Calculated properties

When the point defect Ba_i⁰ in rock salt barium monosulfide in Fm-3m (cell size N_atoms = 32) is calculated with GGA-PBE (remark: doubtful: the moment doesn't fit the electron count, so bands are partly filled on this k-mesh), the net spin magnetic moment per cell is 0.752 μ_B and the largest local magnetic moment (spin contribution) is 0.028 μ_B.

When Ta substituting for W (site 1 of 3) in W3MoO12 in P4 (1 in 6) is calculated with DFT-LDA (remark: doubtful), the net spin magnetic moment per cell is 0.309 μ_B and the largest local magnetic moment (spin contribution) is 0.034 μ_B.